Computed values

r²SCAN gives a neutral Ca-on-Sr antisite in Sr3Ca3As4P2 (P-62m) (36-atom cell, from the pure elements) an E_f of 0.0 eV.